First-principles data

| Compound | Symmetry | Theory | Result |
|---|---|---|---|
| monoclinic P₂Te₃O₁₁ | P2₁/c | r²SCAN | mean Bader basin volume (P) 2.9 Å³; mean Bader basin volume (Te) 16.4 Å³; mean Bader basin volume (O) 15.4 Å³ |
| hexagonal Au₅Zn₄ | P6₃/mcm | r²SCAN | mean Bader basin volume (Au) 19.7 Å³; mean Bader basin volume (Zn) 11.4 Å³ |